[HSE] a Si vacancy near the interface of SiO2 on Si0.75Ge0.25(001) strained to Si, 3.5 Å into the Si0.75Ge0.25 from interface 1, at a site bonded to 1 Ge + 3 Si (remark: one site in one model; one charge is only metastable; the defect moves or rebonds away from this site; a nearby site is lower; a lower state of another sort isn't counted; includes a wider rearrangement of the stack; this method missed its lab check): Et − Ev (+2/0), Si0.75Ge0.25 = -0.19 eV, energy from the +2/0 defect transition level up to the Si0.75Ge0.25 CBM = 1.10 eV, ε(+2/0) − E_VBM, a-SiO2 = 3.54 eV, EC − Et (+2/0, a-SiO2) = 3.93 eV